In the lab, Ti (phase not stated) shows a mean surface energy of 1.7 J/m² (high temperature, printed temperature unit doubtful).
Task: estimate the PBEsol result for the (110) facet of Ti in Fm-3m (18.6 Å film).
Answer: γ_surf 2.1 J/m²

Q: What does PBE give for the (111) surface of L12 NbZn3 in Pm-3m (6.8 Å film)?
A: The γ_surf is 1.9 J/m².

Q: What does PBE give for the (001) facet of AlCu in Pmmn (15.5 Å film)?
A: The γ_surf is 1.3 J/m².

Task: estimate the SCAN result for the (11-20) facet of ScAlN2 in R-3m (9.2 Å film) (remark: doubtful: it includes the strain energy of another functional's geometry).
Answer: γ_surf 2.8 J/m²

Task: estimate the PBEsol result for the (110) facet of thortveitite-type Mg2As2O7 in C2/m (15.3 Å film).
Answer: γ_surf 0.6 J/m²

Q: What does PBEsol give for the (11-20) facet of CuAl2SiN4 in P-6m2 (7.9 Å film)?
A: The γ_surf is 1.7 J/m².

Task: estimate the rVV10 result for the (10-10) surface of SiGe5C6 in P31m (9.5 Å film) (remark: doubtful: it includes the strain energy of another functional's geometry).
Answer: γ_surf 0.8 J/m²

Task: estimate the PET-OMat-S+D3(BJ) (machine-learned potential) result for the (001) facet of Na3AsS4 in P-42_1c (18.0 Å film).
Answer: γ_surf 0.5 J/m²

Task: estimate the vdW-DF-C09 result for the (010) facet of Ti2SiGe in Cmmm (6.5 Å film) (remark: doubtful: it includes the strain energy of another functional's geometry).
Answer: γ_surf 1.4 J/m²

Task: estimate the PBEsol result for the (100) facet of LaScSb in I4/mmm (6.7 Å film).
Answer: γ_surf 1.1 J/m²

In the lab, SrF2 (fluorite, Fm-3m) shows a surface energy of 0.26 J/m² (controlled cleavage).
Task: estimate the r²SCAN+D3(BJ)-ATM result for the (311) facet of strontiofluorite (SrF2) (10.6 Å film).
Answer: γ_surf 1.1 J/m²

Task: estimate the PBEsol result for the (100) facet of CeFeSi in P4/nmm (6.0 Å film).
Answer: γ_surf 1.6 J/m²

Task: estimate the r²SCAN+SOC result for the (100) surface of Ge2SiC in Pmn21 (7.7 Å film) (remark: doubtful: it includes the strain energy of another functional's geometry).
Answer: γ_surf 1.3 J/m²

Q: What does PBEsol give for the (110) facet of TiCo in Pm-3m (10.4 Å film) (remark: doubtful)?
A: The γ_surf is 1.9 J/m².

Task: estimate the PBEsol result for the (110) facet of Pd2GeSi in P4/mmm (6.5 Å film) (remark: doubtful: it includes the strain energy of another functional's geometry).
Answer: γ_surf 0.9 J/m²

Q: What does PBE give for the (100) facet of TaNbAsP in Imm2 (5.0 Å film) (remark: doubtful: it includes the strain energy of another functional's geometry)?
A: The γ_surf is 2.4 J/m².

Q: What does LDA give for the (110) facet of TiVGe4 in F222 (6.5 Å film) (remark: doubtful: it includes the strain energy of another functional's geometry)?
A: The γ_surf is 1.5 J/m².

Experimentally, the (110) surface of InP (F-43m) has a surface energy of 0.86 J/m² (single crystal, (110) face, indentation bend fracture).
Task: estimate the Vashishta (force field) result for the (110) facet of zincblende InP in F-43m (12.6 Å film).
Answer: γ_surf 0.6 J/m²

Q: What does WC give for the (001) facet of epsilon-FeSi-type NiSi (6.7 Å film) (remark: doubtful: it includes the strain energy of another functional's geometry)?
A: The γ_surf is 1.2 J/m².

Measurements on SiO2 (phase not stated) find a mean surface energy of 0.287 J/m² (surface free energy in vacuo).
Q: What does PBE give for the (110) facet of orthorhombic tridymite (SiO2) in C222_1 (4.4 Å film)?
A: The γ_surf is 0.5 J/m².

Q: What does MEAM (force field) give for the (110) surface of CoFe in Pm-3m (11.7 Å film)?
A: The γ_surf is 2.5 J/m².

Task: estimate the PW91 result for the (110) facet of InSb-I (14.1 Å film) (remark: doubtful: it includes the strain energy of another functional's geometry).
Answer: γ_surf 0.4 J/m²

Q: What does PET-OMat-S (machine-learned potential) give for the (11-20) facet of GaAlN2 in P3m1 (7.9 Å film)?
A: The γ_surf is 2.0 J/m².

Q: What does MACE-MPA-0 (machine-learned potential) give for the (10-10) facet of cinnabar-type HgSe in P3_121 (13.5 Å film)?
A: The γ_surf is 0.2 J/m².

Task: estimate the PBEsol result for the (11-20) facet of In4AlN2Sb3 in R3m (4.1 Å film) (remark: doubtful: it includes the strain energy of another functional's geometry).
Answer: γ_surf 0.2 J/m²

Q: What does r2SCAN give for the (10-10) facet of Al2Cu in P-3m1 (9.8 Å film) (remark: doubtful: it includes the strain energy of another functional's geometry)?
A: The γ_surf is 1.2 J/m².

Task: estimate the LDA (VWN) result for the (10-11) facet of LaAu2 in P6/mmm (8.1 Å film) (remark: doubtful: it includes the strain energy of another functional's geometry).
Answer: γ_surf 0.9 J/m²

Q: What does PBEsol give for the (110) facet of half-Heusler TiPtGe in F-43m (6.3 Å film)?
A: The γ_surf is 2.2 J/m².

Q: What does PBE+D3 give for the (100) facet of Al5P3As2 in Imm2 (7.9 Å film) (remark: doubtful: it includes the strain energy of another functional's geometry)?
A: The γ_surf is 1.0 J/m².

Task: estimate the optB88-vdW result for the (001) facet of ScInN2 in I4_1/amd (9.1 Å film) (remark: doubtful: it includes the strain energy of another functional's geometry).
Answer: γ_surf 1.2 J/m²

Task: estimate the PBE result for the (001) facet of Ni3Ga4 in C2/m (9.3 Å film).
Answer: γ_surf 1.1 J/m²

Q: What does BLYP give for the (10-11) facet of MgAl2 in P-3m1 (10.1 Å film) (remark: doubtful: it includes the strain energy of another functional's geometry)?
A: The γ_surf is 0.4 J/m².